Hf7SiO16 (F-43m)
functional: r²SCAN, of the electrons alone, at long wavelengths
optical anisotropy Δn: 0.000
refractive index n: 2.140

W5TeO18 (P-3)
functional: r²SCAN+U, of the electrons alone, at long wavelengths
optical anisotropy Δn: 0.015
refractive index n: 2.530

Pb4Zr3TiO12 (Cm)
functional: HSE06, of the electrons alone, at long wavelengths
optical anisotropy Δn: 0.083
refractive index n: 2.280

KTlRe2O8 (Pmn21)
functional: r²SCAN, of the electrons alone, at long wavelengths
optical anisotropy Δn: 0.024
refractive index n: 1.749

ZrNbO3N (P2_1)
functional: HSE06, of the electrons alone, at long wavelengths
optical anisotropy Δn: 0.146
refractive index n: 2.463

Sr2Br3F13 (P-1)
functional: PBE0, of the electrons alone, at long wavelengths
optical anisotropy Δn: 0.195
refractive index n: 1.436

HP-Bi2O3 (P31c)
functional: r²SCANh, of the electrons alone, at long wavelengths
optical anisotropy Δn: 0.036
refractive index n: 2.444
experiment: Bi2O3 (α (bismite), P21/c): refractive index 2.42 (at 589 nm)

PbLa2Se4 (I-42d)
functional: HSEsol, of the electrons alone, at long wavelengths
optical anisotropy Δn: 0.073
refractive index n: 3.101